Simulation summary

| Formula | Symmetry | Theory | Theoretical VBM–CBM gap [eV] |
|---|---|---|---|
| Mg2ZnGa5 | No. 65 | HSE06 | 0.00 |
| Nb5Pd | No. 65 | HSE06 | 0.00 |